Simulation summary

| formula | symmetry | system | functional | remark | result |
|---|---|---|---|---|---|
| Ca5ZnPb3 | P63/mcm | (10-10) surface, 8.1 Å film | vdW-DF3-opt1 | - | D(E) averaged from about 0.2 eV below to about 0.2 eV above EF 1.007 states/eV per atom |
| TaPt₅ | C2/m | - | r2SCAN+SOC | - | D(E) averaged from about 0.2 eV below to about 0.2 eV above EF 0.581 states/eV per atom |
| SrRhGa₃ | I4mm | (100)-oriented surface, film thickness 6.5 Å | HSEsol | - | D(E) averaged from about 0.2 eV below to about 0.2 eV above EF 0.522 states/eV per atom |
| HfZrNbS₆ | P312 | ultrathin sheet, 1L | HSE06+D3(BJ) | - | D(E) averaged from about 0.2 eV below to about 0.2 eV above EF 0.395 states/eV per atom |
| FeRh₄ | I4/mmm | - | r2SCAN | not the ground state | D(E) averaged from about 0.2 eV below to about 0.2 eV above EF 1.176 states/eV per atom; spin polarization around the Fermi energy -10.20 %; largest atomic spin magnetic moment 3.289 μ_B |
| BaIrRhB₂ | I4̄m2 | (100)-oriented surface, film thickness 5.8 Å | r2SCAN+SOC | - | D(E) averaged from about 0.2 eV below to about 0.2 eV above EF 0.409 states/eV per atom |
| Pt3Ni5 | P4/mmm | (110) surface, 5.6 Å film | HSE06 | - | D(E) averaged from about 0.2 eV below to about 0.2 eV above EF 0.363 states/eV per atom; spin polarization around the Fermi energy -36.05 %; largest atomic spin magnetic moment 1.359 μ_B |
| NiHfAs₂ | P4/nmm | (100)-oriented surface, film thickness 5.7 Å | r2SCAN | - | D(E) averaged from about 0.2 eV below to about 0.2 eV above EF 0.619 states/eV per atom |
| CaRhSn₂ | Cmcm | - | HSE06 | - | D(E) averaged from about 0.2 eV below to about 0.2 eV above EF 0.319 states/eV per atom |
| Ag2Al3 | R-3m | (10-11) surface, 10.2 Å film | PBEsol | - | D(E) averaged from about 0.2 eV below to about 0.2 eV above EF 0.297 states/eV per atom |
| NiAl₂ | - | thin (100)-oriented layer, approximately 13 Å thick, {111} in cubic notation, with indium replacing the outermost aluminum | LDA | doubtful: the cells may differ in a second way, such as a distortion that only some of them made, so their differences needn't come from the stated change | D(E) averaged from about 0.2 eV below to about 0.2 eV above EF 0.462 states/eV per atom |
| CoSn4 | P4/nbm | - | OFR2 | - | D(E) averaged from about 0.2 eV below to about 0.2 eV above EF 0.424 states/eV per atom |
| Ti2Pt3 | Cmcm | (010) surface, 4.7 Å film | rev-vdW-DF2 | - | D(E) averaged from about 0.2 eV below to about 0.2 eV above EF 0.871 states/eV per atom |
| Cu₂Al | I4₁/amd | (001)-oriented surface, film thickness 16.7 Å | HSE06 | - | D(E) averaged from about 0.2 eV below to about 0.2 eV above EF 0.218 states/eV per atom |
| Zr2PtGe | - | (010) film, about 8 Å thick (on the ordered crystal's own axes) | LDA | - | D(E) averaged from about 0.2 eV below to about 0.2 eV above EF 0.768 states/eV per atom |
| LaNiGe | P6₃/mmc | - | PBEsol | - | D(E) averaged from about 0.2 eV below to about 0.2 eV above EF 1.065 states/eV per atom; Hill shear modulus 28.56 GPa; Hill Young's modulus EH 77.90 GPa; elastic constant C11 144.2 GPa; elastic constant C12 96.36 GPa; elastic constant C13 68.61 GPa |
| TaNbNi₂Al₄ | Cm | (010)-oriented surface, film thickness 7.5 Å | BEEF-vdW | - | D(E) averaged from about 0.2 eV below to about 0.2 eV above EF 0.752 states/eV per atom |
| Ba₂SrAg | R3m | - | PBEsol | - | D(E) averaged from about 0.2 eV below to about 0.2 eV above EF 1.240 states/eV per atom; ⟨vF⟩ 2.078 10⁵ m/s; Hill shear modulus 3.81 GPa; Hill Young's modulus EH 10.29 GPa; elastic constant C11 19.35 GPa; elastic constant C12 6.49 GPa |
| Mn₂GeO₄ | - | thin (010)-oriented layer, ≈14 Å thick, Mn → Zn substitution at the outermost Mn sites | PBEsol | - | D(E) averaged from about 0.2 eV below to about 0.2 eV above EF 0.083 states/eV per atom; spin polarization around the Fermi energy 57.38 %; largest atomic spin magnetic moment 4.162 μ_B |
| HfTi₄MoN₆ | C2/m | (110)-oriented surface, film thickness 8.6 Å | r2SCAN+rVV10 | - | D(E) averaged from about 0.2 eV below to about 0.2 eV above EF 0.442 states/eV per atom |
| Y₂Zn₂Al | P4/mbm | (100)-oriented surface, film thickness 6.9 Å | r2SCAN | - | D(E) averaged from about 0.2 eV below to about 0.2 eV above EF 0.877 states/eV per atom |
| TiNb₁₀ | C2/m | (001)-oriented surface, film thickness 6.2 Å | HSE06 | - | D(E) averaged from about 0.2 eV below to about 0.2 eV above EF 0.896 states/eV per atom |
| MgMnZn₆ | Amm2 | (010)-oriented surface, film thickness 8.3 Å | r2SCAN | - | D(E) averaged from about 0.2 eV below to about 0.2 eV above EF 0.401 states/eV per atom; spin polarization around the Fermi energy -14.31 %; largest atomic spin magnetic moment 3.573 μ_B |
| Ni₂B | Fm3̄m | (111)-oriented surface, film thickness 8.3 Å | PBEsol | - | D(E) averaged from about 0.2 eV below to about 0.2 eV above EF 0.375 states/eV per atom |